| Compound | Space group | Method | Volume [Å3/atom] |
|---|---|---|---|
| WCo$_2$GeSi$_2$ | P4mm | HISS | 12 |